rhombohedral Pb1 Se2 Zn1 [R-3m], external pressure of 1 GPa
functional: DFT (PBEsol)
volume per atom: 22.6 Å^3/atom

rhombohedral Al2 Bi1 P1 [R-3m], (0001) plane strained biaxially by -2.4%
functional: DFT (PBEsol)
volume per atom: 20.0 Å^3/atom

ZnCd3S4 [Cm], +1% uniaxial strain along [001]
functional: PET-OMat-S (machine-learned potential)
volume per atom: 24.7 Å^3/atom

tetragonal Ge1 Si6 Sn1 [P-42m]
functional: DFT-LDA
lowest q = 0 optical phonon frequency ν_opt (minus sign if imaginary): 74.10 cm⁻¹

L12 Ni3Pd [Pm-3m], ferromagnetically ordered
functional: DFT (PBE)
computed band gap Eg: 0.00 eV

monoclinic Cu7 Zn1 [P2/m], (001) plane strained biaxially by +1.6%
functional: SevenNet-0 (machine-learned potential)
total energy per atom referenced to zero strain: 3.504 meV/atom
mean biaxial stress (tension positive): 2.757 GPa

rhombohedral Fe1 Ga1 O3 [R32], (11-20) plane strained biaxially by +1.2%
functional: DFT (PBE)
remark: not the ground state
largest local magnetic moment (spin contribution): 4.033 μB
total energy per atom referenced to zero strain: 2.619 meV/atom
mean biaxial stress (tension positive): 3.434 GPa
experimental value: unstrained Fe1 Ga1 O3 (Pc2_1n, Pna21): ordered moment 3.9 μB (for Fe, Fe1 site)

InGaMgO4 [R3m]
functional: DFT (PBE)
volume per atom: 12.3 Å^3/atom